Simulation summary

LDA predicts that Heusler TiFe2Sn (Fm-3m) (+5.4% shear strain between [001] and [110]) has a near-Fermi-level density of states (DOS, window half-width ≈ 0.2 eV) of 0.232 states/eV per atom, an average Fermi velocity of 1.611 10⁵ m/s, a total energy per atom referenced to zero strain of 14.17 meV per atom and a σ<sub>shear</sub> of 6.521 GPa. OFR2 gives Zn<sub>2</sub>Sr (P4/nmm, No. 129) (on the lattice of SrAl2) a near-Fermi-level density of states (DOS, window half-width ≈ 0.2 eV) of 0.691 states/eV per atom. PBEsol predicts that B33 TiNi (Cmcm, No. 63) (-1% biaxial strain in the (001) plane) has a near-Fermi-level density of states (DOS, window half-width ≈ 0.2 eV) of 0.699 states/eV per atom, an average Fermi velocity of 2.096 10⁵ m/s, a total energy per atom referenced to zero strain of 1.632 meV per atom and a mean in-plane stress (negative in compression) of -2.033 GPa. TASK predicts that InGa<sub>3</sub>PBi<sub>3</sub> (Amm2, No. 38) has a near-Fermi-level density of states (DOS, window half-width ≈ 0.2 eV) of 0.113 states/eV per atom. PBEsol gives CuIr<sub>2</sub>Y<sub>2</sub> (Immm, No. 71) a near-Fermi-level density of states (DOS, window half-width ≈ 0.2 eV) of 0.609 states/eV per atom, a G<sub>VRH</sub> of 42.71 GPa, a Young's modulus E in the Hill approximation of 116.0 GPa, a directionally averaged bare plasma frequency of 3.920 eV, a directionally averaged resistivity–mean free path product of 15.45 10⁻¹⁶ Ω m² and a Poisson's ratio ν<sub>H</sub> in the Hill approximation of 0.358. GFN1-xTB (tight binding) gives anti-CdI2-type Ti<sub>2</sub>O (+2% uniaxial strain along [1-100], other dimensions held) a near-Fermi-level density of states (DOS, window half-width ≈ 0.2 eV) of 2.385 states/eV per atom, an average Fermi velocity of 0.783 10⁵ m/s, a total energy per atom referenced to zero strain of 4.390 meV per atom and a σ (uniaxial, tension positive) of 4.745 GPa. PBEsol gives SnTiCu (P6<sub>3</sub>mc, No. 186) a near-Fermi-level density of states (DOS, window half-width ≈ 0.2 eV) of 0.534 states/eV per atom. HSE06 gives Al<sub>3</sub>GaN<sub>2</sub>As<sub>2</sub> (P3m1, No. 156) a near-Fermi-level density of states (DOS, window half-width ≈ 0.2 eV) of 0.058 states/eV per atom. HISS predicts that CuPdLa<sub>2</sub>Ge<sub>2</sub> (P-6m2, No. 187) (+0.8% uniaxial strain along [1-100]) has a near-Fermi-level density of states (DOS, window half-width ≈ 0.2 eV) of 0.325 states/eV per atom, a total energy per atom referenced to zero strain of 0.443 meV per atom and a σ (uniaxial, tension positive) of 0.866 GPa. LDA gives Y<sub>4</sub>O (Pm-3m, No. 221) (remark: doubtful) a near-Fermi-level density of states (DOS, window half-width ≈ 0.2 eV) of 1.004 states/eV per atom. LDA gives YRh2B2C (I4/mmm) a near-Fermi-level density of states (DOS, window half-width ≈ 0.2 eV) of 0.346 states/eV per atom. r²SCAN predicts that ZnMoBa<sub>2</sub>N (P4/mmm, No. 123) has a near-Fermi-level density of states (DOS, window half-width ≈ 0.2 eV) of 0.534 states/eV per atom, a spin polarization near the Fermi level of 1.22 % and a highest spin moment of any atom of 2.003 μ_B. r2SCAN+D3(BJ) predicts that LaBiRuAlO6 (R3) has a near-Fermi-level density of states (DOS, window half-width ≈ 0.2 eV) of 0.406 states/eV per atom, a spin polarization near the Fermi level of -99.90 % and a highest spin moment of any atom of 0.650 μ_B. r²SCAN gives AlNiCo<sub>2</sub> (P4/mmm, No. 123) (-3% uniaxial strain along [110]) a near-Fermi-level density of states (DOS, window half-width ≈ 0.2 eV) of 0.662 states/eV per atom, an average Fermi velocity of 2.595 10⁵ m/s, a spin polarization near the Fermi level of -62.31 %, a highest spin moment of any atom of 1.691 μ_B, a total energy per atom referenced to zero strain of 12.86 meV per atom and a σ (uniaxial, tension positive) of -12.51 GPa. r2SCAN+rVV10 predicts that Fe<sub>2</sub>Sr<sub>2</sub>OS<sub>2</sub>Cl<sub>2</sub> (I4/mmm, No. 139) (+2% uniaxial strain along [001], other dimensions held) has a near-Fermi-level density of states (DOS, window half-width ≈ 0.2 eV) of 0.317 states/eV per atom, a spin polarization near the Fermi level of -99.96 % and a highest spin moment of any atom of 3.578 μ_B. mBEEF predicts that VTa<sub>2</sub>C<sub>3</sub> (P-3m1, No. 164) has a near-Fermi-level density of states (DOS, window half-width ≈ 0.2 eV) of 0.381 states/eV per atom. LDA gives L12 Pt<sub>3</sub>Ti (at 12 GPa) a near-Fermi-level density of states (DOS, window half-width ≈ 0.2 eV) of 0.427 states/eV per atom and an average Fermi velocity of 2.722 10⁵ m/s. r2SCAN-L gives ZrHfS<sub>2</sub>Te<sub>2</sub> (P-3m1, No. 164) a near-Fermi-level density of states (DOS, window half-width ≈ 0.2 eV) of 0.284 states/eV per atom. PBEsol gives Zn<sub>4</sub>CuPd (C2/m, No. 12) a near-Fermi-level density of states (DOS, window half-width ≈ 0.2 eV) of 0.278 states/eV per atom, a G<sub>VRH</sub> of 37.36 GPa, a Young's modulus E in the Hill approximation of 102.5 GPa, a directionally averaged bare plasma frequency of 8.139 eV, a directionally averaged resistivity–mean free path product of 8.236 10⁻¹⁶ Ω m² and a Poisson's ratio ν<sub>H</sub> in the Hill approximation of 0.371. r2SCAN+D3(BJ)+SOC predicts that CuInSn (P42/mmc) (on the lattice of AuInSn) has a near-Fermi-level density of states (DOS, window half-width ≈ 0.2 eV) of 0.360 states/eV per atom. optB88-vdW predicts that Mo<sub>3</sub>V<sub>4</sub>Ti (P4/mmm, No. 123) has a near-Fermi-level density of states (DOS, window half-width ≈ 0.2 eV) of 1.310 states/eV per atom. PBEsol+SOC predicts that In<sub>2</sub>CoSc<sub>3</sub> (P4/mmm, No. 123) (-2.4% biaxial strain in the (110) plane) (remark: doubtful) has a near-Fermi-level density of states (DOS, window half-width ≈ 0.2 eV) of 0.515 states/eV per atom. r²SCAN gives Ge<sub>3</sub>S<sub>3</sub>Se<sub>2</sub>Te (P3m1, No. 156) a near-Fermi-level density of states (DOS, window half-width ≈ 0.2 eV) of 0.291 states/eV per atom. WC predicts that Ti2W3CN4 (P3m1) has a near-Fermi-level density of states (DOS, window half-width ≈ 0.2 eV) of 0.402 states/eV per atom.